- antimony oxybromide (SbOBr) (Pnma): HSE06@PBE computed Eg^dir 3.339 eV